{"formula": "Si3C2Ge", "sg": "I-4m2", "case": "+1.6% uniaxial strain along [110], other dimensions held", "xc": "vdW-DF", "near-Fermi-level density of states (DOS, window half-width ≈ 0.2 eV) [states/eV per atom]": 0.198}
{"formula": "In4P2AsSb", "sg": "P-4m2", "case": "-0.75% biaxial strain in the (001) plane", "xc": "MACE-MPA-0 (machine-learned potential)", "ΔE vs. the undeformed cell [meV atom⁻¹]": 0.625, "mean in-plane stress (negative in compression) [GPa]": -0.453}
{"formula": "YGa2", "sg": "P6/mmm", "xc": "DFT-PBEsol", "near-Fermi-level density of states (DOS, window half-width ≈ 0.2 eV) [states/eV per atom]": 0.413, "Fermi velocity averaged over the Fermi surface [10⁵ m/s]": 6.384, "shear modulus (VRH average) [GPa]": 58.93, "E_VRH [GPa]": 142.4, "C11 [GPa]": 190.3, "C12 [GPa]": 55.58}
{"formula": "ordered HfS₁.₂₅Te₀.₇₅", "sg": "Cm", "xc": "PET-OMat-S (machine-learned potential)", "remark": "without LO-TO splitting", "top zone-centre optical mode [1/cm]": 307}
{"formula": "TiHf₂NbSi₄", "sg": "Pmmm", "xc": "DFT-PBEsol", "atomic volume [Å^3/atom]": 15.9}
{"formula": "InGaN2", "sg": "Cm", "case": "+1% uniaxial strain along [001]", "xc": "DFT-PBEsol", "ΔE vs. the undeformed cell [meV atom⁻¹]": 0.719, "applied uniaxial stress (σ > 0 for tension) [GPa]": 1.821}
{"formula": "Sr₄IrNiO₈", "sg": "Cmmm", "xc": "PBE+U", "cell parameter a [Å]": 5.592, "b lattice parameter [Å]": 12.72, "unit-cell edge length c [Å]": 5.595}
{"formula": "Ti₄AlN₃ MAX phase", "case": "+2% biaxial strain in the (0001) plane, other dimensions held", "xc": "DFT-PBEsol", "mean NN distance [Å]": 2.189, "shortest bond length from Ti to its first coordination sphere [Å]": 2.070, "longest Ti–X distance (X = first-shell neighbor) [Å]": 2.141}
{"formula": "monoclinic lithium zirconate", "sg": "C2/c", "case": "+3% biaxial strain in the (001) plane", "xc": "rigid-ion Morse (force field)", "ΔE vs. the undeformed cell [meV atom⁻¹]": 10.46, "mean in-plane stress (negative in compression) [GPa]": 5.111}
{"formula": "S₂MoO₉", "sg": "P3̄m1", "xc": "MACE-MPA-0 (machine-learned potential)", "C44 [GPa]": 135.3, "ν_H": 0.185, "longitudinal wave velocity of the polycrystalline aggregate [km/s]": 9.013, "transverse elastic wave velocity in the polycrystal [km/s]": 5.601, "θ_D from elastic constants [K]": 823.4}
{"formula": "cubic Ba2BiTaO6", "sg": "Fm-3m", "case": "+3% uniaxial strain along [111], other dimensions held", "xc": "DFT-PBEsol", "harmonic average of the effective mass of holes over crystal directions [m_e]": 0.369, "ΔE vs. the undeformed cell [meV atom⁻¹]": 6.960, "applied uniaxial stress (σ > 0 for tension) [GPa]": 4.336}
{"formula": "CaMg₂PBi", "sg": "P3m1", "xc": "DFT-PBEsol", "cell parameter a [Å]": 4.470, "unit-cell edge length c [Å]": 7.255, "crystal density [g/cc]": 4.347, "mean NN distance [Å]": 2.754, "shortest bond length from Mg to its first coordination sphere [Å]": 2.605, "longest Mg–X distance (X = first-shell neighbor) [Å]": 2.813}
{"formula": "ordered Sn₀.₅Si₀.₅O₂", "sg": "Cc", "case": "+1.8% shear strain between [010] and [001]", "xc": "DFT-PBE", "mean NN distance [Å]": 1.685, "shortest bond length from Si to its first coordination sphere [Å]": 1.619, "longest Si–X distance (X = first-shell neighbor) [Å]": 1.650}
{"formula": "LuNbO4", "sg": "P-4m2", "xc": "DFT-PBEsol", "remark": "without LO-TO splitting", "top zone-centre optical mode [1/cm]": 643}
{"formula": "GeSn₄C", "sg": "P3m1", "xc": "DFT (r2SCAN)", "formation energy per atom [eV atom⁻¹]": 0.77}
{"formula": "SnPbGe2", "sg": "P-4m2", "case": "-3% uniaxial strain along [001]", "xc": "DFT-PBE", "remark": "doubtful: the k-mesh, or the interpolation on it, may be too coarse", "DOS(E_F) [states/eV per atom]": 0.111}